DFT results

| Formula | Space group | Theory | Net moment [μB per atom] |
|---|---|---|---|
| Cd₂AgCsTe₃ | Ama2, no. 40 | r2SCAN+rVV10 | 0.00 |
| ThCH | C2/m | r²SCAN | 0.00 |